DFT results

[r²SCAN] In5AlSb6 (space group P3m1, No. 156), neutral Li_i, 36 atoms/cell: largest shift of a host atom = 0.103 Å
[r²SCAN] BaSrCaFeO6 (space group F-43m), neutral Ba interstitial, 30-atom cell: largest shift of a host atom = 1.428 Å
[r²SCAN] AuCu5Sn4 (space group P1, No. 1), neutral H_i, 30 atoms/cell: largest shift of a host atom = 0.417 Å
[r²SCAN] CaMg8Cu4 (space group C2/m, No. 12), neutral H_i, 26 atoms/cell: largest shift of a host atom = 0.082 Å
[r²SCAN] Si4C (space group C2), neutral Si vacancy (site 2 of 5), 40-atom cell: largest shift of a host atom = 0.563 Å
[HSE] Zr2TiGeO8 (space group I-4), neutral Zr interstitial, 24-atom cell: largest shift of a host atom = 2.517 Å
[GGA-PBEsol] Pt4Ni (space group I4/m, No. 87), neutral O_i, 30 atoms/cell: largest shift of a host atom = 0.393 Å
[r²SCAN] RbMnO6I (space group P312, No. 149), neutral H_i, 27 atoms/cell: largest shift of a host atom = 0.220 Å